Calculated properties

Ti6NbAlC4 in P-6m2 by PET-MAD-S 1.6 (machine-learned potential) → lowest Γ-point phonon frequency excluding acoustic modes (imaginary reported as negative) 30.00 cm-1
chalcopyrite copper aluminum sulfide, biaxially strained by +1.5% in the (110) plane by DFT (PBEsol) → lowest Γ-point phonon frequency excluding acoustic modes (imaginary reported as negative) 81.21 cm-1
NaAgZnS2 in P3m1 by DFT (PBEsol) → lowest Γ-point phonon frequency excluding acoustic modes (imaginary reported as negative) 35.32 cm-1
V$_{3}$W$_{2}$ in R-3m, no. 166 by r2SCAN meta-GGA → lowest Γ-point phonon frequency excluding acoustic modes (imaginary reported as negative) 156.0 cm-1
PbZn$_{2}$SeTe$_{2}$ in Cm, no. 8 by r2SCAN meta-GGA → lowest Γ-point phonon frequency excluding acoustic modes (imaginary reported as negative) 31.34 cm-1, ε$_{∞}$ (isotropic average) 8.172, directionally averaged long-wavelength refractive index 2.859
Sr$_{6}$ZrO$_{8}$ in Fm-3m, no. 225 by DFT (PBEsol) → lowest Γ-point phonon frequency excluding acoustic modes (imaginary reported as negative) 67.59 cm-1, ε$_{∞}$ (isotropic average) 3.686, directionally averaged long-wavelength refractive index 1.920, optical anisotropy Δn (n$_{e}$ − n$_{o}$) 0.000
Pb$_{2}$Zn$_{5}$S$_{5}$Te$_{2}$ in R3m, no. 160 by r2SCAN meta-GGA → lowest Γ-point phonon frequency excluding acoustic modes (imaginary reported as negative) -25.95 cm-1
FrScS$_{2}$ in P6$_{3}$/mmc, no. 194, in the unit cell of FrScSe$_{2}$ by HSE06 hybrid DFT → lowest Γ-point phonon frequency excluding acoustic modes (imaginary reported as negative) 27.09 cm-1
In$_{6}$P$_{5}$Sb in P3m1, no. 156 by DFT (PBEsol) → lowest Γ-point phonon frequency excluding acoustic modes (imaginary reported as negative) 25.94 cm-1, isotropic average of the lattice thermal conductivity tensor at room temperature 10.99 W m-1 K-1, in-plane (⊥ c) lattice thermal conductivity at room temperature 13.45 W m-1 K-1, average κ$_{L}$ at room temperature (isotopically pure) 11.04 W m-1 K-1
MoB2 in P63/mmc by PET-OMat-S (machine-learned potential) → lowest Γ-point phonon frequency excluding acoustic modes (imaginary reported as negative) 116.8 cm-1
CrMoPd8 in P4/m, on the lattice of CrMoNi8 by r2SCAN meta-GGA → lowest Γ-point phonon frequency excluding acoustic modes (imaginary reported as negative) 189.1 cm-1
CsRbNa2Se2 in P4mm by r2SCAN meta-GGA → lowest Γ-point phonon frequency excluding acoustic modes (imaginary reported as negative) 54.16 cm-1, ε$_{∞}$ (isotropic average) 3.652, directionally averaged long-wavelength refractive index 1.911, optical anisotropy Δn (n$_{e}$ − n$_{o}$) -0.005
silver aluminum disulfide in P-4m2, no. 115 by DFT-LDA → lowest Γ-point phonon frequency excluding acoustic modes (imaginary reported as negative) 67.47 cm-1, ε$_{∞}$ (isotropic average) 6.222, directionally averaged long-wavelength refractive index 2.494, optical anisotropy Δn (n$_{e}$ − n$_{o}$) 0.126 [measured: AgAlS2 (chalcopyrite, I-42d): refractive index = 2.3]
SnCd$_{3}$SSe$_{3}$ in R3m, no. 160, 1.5 GPa by SevenNet-l3i5 (machine-learned potential) → lowest Γ-point phonon frequency excluding acoustic modes (imaginary reported as negative) 43.18 cm-1
ScNaF$_{4}$ in P4/mmm, no. 123 by r2SCAN meta-GGA → lowest Γ-point phonon frequency excluding acoustic modes (imaginary reported as negative) 128.7 cm-1, ε$_{∞}$ (isotropic average) 2.347, directionally averaged long-wavelength refractive index 1.532, optical anisotropy Δn (n$_{e}$ − n$_{o}$) -0.091 [measured: ScNaF4 (hexagonal): refractive index = 1.431 (at 589 nm, in the basal plane)]
sulfur(IV) oxide in P1, no. 1 by HSE06+D3 → lowest Γ-point phonon frequency excluding acoustic modes (imaginary reported as negative) 35.73 cm-1
MgYPdAu in F-43m, no. 216 by SevenNet-l3i5 (machine-learned potential) → lowest Γ-point phonon frequency excluding acoustic modes (imaginary reported as negative) 56.72 cm-1
TaTi2Mo3 in P4/mmm by HSE06 hybrid DFT → lowest Γ-point phonon frequency excluding acoustic modes (imaginary reported as negative) -75.22 cm-1
K4GaI5 in I4 by MACE-MPA-0 (machine-learned potential) → lowest Γ-point phonon frequency excluding acoustic modes (imaginary reported as negative) 29.84 cm-1
RbMgInBr$_{6}$ in P312, no. 149, in the unit cell of RbCdInBr$_{6}$ by r2SCAN+D3(BJ)-ATM → lowest Γ-point phonon frequency excluding acoustic modes (imaginary reported as negative) 40.41 cm-1, ε$_{∞}$ (isotropic average) 2.926, directionally averaged long-wavelength refractive index 1.711, optical anisotropy Δn (n$_{e}$ − n$_{o}$) -0.119
MnPt8 in I4/mmm, +6.75% shear strain between [100] and [001] by MACE-MPA-0 (machine-learned potential) → lowest Γ-point phonon frequency excluding acoustic modes (imaginary reported as negative) 75.31 cm-1
In$_{2}$GeBr$_{2}$I$_{2}$ in C2/m, no. 12, in the unit cell of In$_{2}$SnBr$_{2}$I$_{2}$ by r2SCAN meta-GGA → lowest Γ-point phonon frequency excluding acoustic modes (imaginary reported as negative) -112.6 cm-1, ε$_{∞}$ (isotropic average) 6.391, directionally averaged long-wavelength refractive index 2.528
potassium tellurite in P321, no. 150 by r2SCAN+D3(BJ) → lowest Γ-point phonon frequency excluding acoustic modes (imaginary reported as negative) 73.24 cm-1, ε$_{∞}$ (isotropic average) 2.747, directionally averaged long-wavelength refractive index 1.657, optical anisotropy Δn (n$_{e}$ − n$_{o}$) -0.058
CdGaAsSe in R3m, no. 160 by DFT (PBEsol) → lowest Γ-point phonon frequency excluding acoustic modes (imaginary reported as negative) 42.03 cm-1